crystal & symmetry & system & theory & substitution energy [eV] \\
\hline
V7Ni6 & R-3m & Fe substituting for V (6-fold site), 1 in 28 & DFT (PBEsol) & 0.11 \\